Computed values

| compound | symmetry | system | theory | least direct gap by G0W0 from HSE06 [eV] | excess of the least direct gap over the band gap by G0W0 from HSE06 [eV] |
|---|---|---|---|---|---|
| TaBO4 | I41/amd | start: HSE06 | G₀W₀@HSE06 | 6.08 | 0.04 |